{"compound": "β-Si3N4(0001) termination carrying 6.0 NH2 + 6.0 NH per nm²", "system": "N atom (in AlClH2N; bonded to 2 H and Al; accepting an H bond from N, donating an H bond to N) of the adsorbed product of the step N-AlMeCl* + NH3 → N-AlCl(NH2)* + CH4 (earlier: AlMe2Cl monomer binds at N-H and loses Me as CH4), adsorbed at an areal density of 0.67/nm²", "method": "r2SCAN on r2SCAN+rVV10 geometries", "remark": "the product may have lower forms", "ground-state Bader charge of N [e]": -1.59, "Bader charge on core-ionised N, counting the hole's positive charge [e]": -1.39, "Bader electron gain ΔN of the adsorbate in response to core ionization (overestimates the transferred charge)": 0.21}
{"compound": "amorphous SiO2 surface at a coverage of 4.1 OH per nm²", "system": "N atom (in C8H25N4Sn; bonded to 2 C and Sn; one of 2 alike) of reacted Sn(NMe2)4 (turned into C8H25N4Sn (with H from the slab, on O)), adsorbed at an areal density of 0.69/nm²", "method": "r2SCAN on r2SCAN+rVV10 geometries", "remark": "one small patch, and a learned potential made the glass; the surface is metastable, as it has a lower form; other products may be lower", "ground-state Bader charge of N [e]": -1.26, "Bader charge on core-ionised N, counting the hole's positive charge [e]": -1.18, "Bader electron gain ΔN of the adsorbate in response to core ionization (overestimates the transferred charge)": 0.11, "spread of the N 1s initial-state shifts across like atoms (highest minus lowest) [eV]": 0.28}